PBE+D3(BJ) run on ordered TiS0.5Se1.5 (space group P3m1), in the Mo2SSe3 lattice finished: density of states N(E) averaged over approximately E_F ± 0.2 eV = 0.373 states/eV per atom
DFT (r2SCAN) run on NbRu3Al2 (space group P-3m1) finished: density of states N(E) averaged over approximately E_F ± 0.2 eV = 0.429 states/eV per atom